Calculated properties

N-site-doped AlN (P63mc, [Se]/([Se]+[N]) = 2.78%, N_Se = 1.3×10²¹ cm⁻³) (periodic array of neutral dopants, undoped r2SCAN lattice, site symmetry m, no SOC) was studied in LAK on r2SCAN geometries (remark: not checked against measurements), where its ΔE on doping, lowest split VBM level (majority spin) equals -0.554 eV, its spectral weight, lowest split VBM level (majority spin) equals 8 %, its energy shift on doping of the second-lowest component of the split valence band maximum in the majority-spin channel equals 0.027 eV and its majority-spin spectral weight of the second-lowest level of the split valence band edge equals 89 %.

Within HSE06 on r2SCAN geometries, 3C-SiC (space group F-43m) doped with 1.5×10²¹ cm⁻³ Zn occupying 3.12% of the C sites (neutral dopants in a periodic supercell, undoped r2SCAN lattice parameters, without SOC) (remark: not checked against measurements; the valence band edge is ill-defined) is found to have a ΔE on doping, lowest split VBM level (majority spin) of -0.284 eV, a spectral weight, lowest split VBM level (majority spin) of 78 %, an energy shift on doping of the second-lowest component of the split valence band maximum in the majority-spin channel of 1.507 eV and a majority-spin spectral weight of the second-lowest level of the split valence band edge of 18 %.

InGaZnO4 in the R3m structure with 2.78% I occupancy of the O positions (dopant density 1.4×10²¹ cm⁻³) (Ga and Zn each in their own layers, supercell of neutral dopants, dopant site with 1 Ga and 3 Zn nearest neighbors, lattice constants from undoped r2SCAN, SOC not included) was studied in LAK on r2SCAN geometries (remark: not checked against measurements; the valence band edge is ill-defined), where its Ev(doped) − Ev(undoped) for the lowest sublevel of the split edge equals -0.335 eV, its VBM spectral weight (lowest split component) equals 30 %, its dopant-induced energy shift of the second-lowest-lying state split from the valence-band edge equals 0.006 eV and its spectral weight w of the second-lowest-lying state split from the VB edge equals 46 %.

Within r2SCAN, Zn2SnO4 (P4122) doped with 3.1×10^21 cm^-3 Zr on Zn sites (12.5% substitution) (neutral dopants periodically arranged on sites of symmetry 1 with 4-fold oxygen coordination, undoped lattice constants from r2SCAN, SOC omitted) (remark: not checked against measurements; the host is distorted throughout the cell; another form is close in energy, and other methods may prefer it) is found to have an Ev(doped) − Ev(undoped) for the lowest sublevel of the split edge of -0.225 eV, a VBM spectral weight (lowest split component) of 16 %, a dopant-induced energy shift of the second-lowest-lying state split from the valence-band edge of -0.042 eV, a spectral weight w of the second-lowest-lying state split from the VB edge of 21 %, a shift on doping of the third-lowest level of the split valence band edge of 0.029 eV and a spectral weight of the third-lowest level of the split top of the valence band of 28 %.

anatase TiO2 (I41/amd) with Cl on 1.56% of the O sites (9.1×10²⁰ cm⁻³) (periodic array of neutral dopants, at the undoped r2SCAN lattice, site symmetry m, no spin-orbit coupling) was studied in TASK on r2SCAN geometries (remark: not checked against measurements; another form is close in energy, and other methods may prefer it), where its Ev(doped) − Ev(undoped) for the lowest sublevel of the split edge equals -0.092 eV, its VBM spectral weight (lowest split component) equals 24 %, its dopant-induced energy shift of the second-lowest-lying state split from the valence-band edge equals -0.022 eV and its spectral weight w of the second-lowest-lying state split from the VB edge equals 62 %.

Within LAK on r2SCAN geometries, SiGe (F-43m) with Be on 1.56% of the Si sites (3.7×10²⁰ cm⁻³) (ordered alloy, periodic array of neutral dopants, at the undoped r2SCAN lattice, no spin-orbit coupling) (remark: not checked against measurements) is found to have an Ev(doped) − Ev(undoped) for the lowest sublevel of the split edge of -0.488 eV, a VBM spectral weight (lowest split component) of 9 %, a dopant-induced energy shift of the second-lowest-lying state split from the valence-band edge of 0.128 eV and a spectral weight w of the second-lowest-lying state split from the VB edge of 91 %.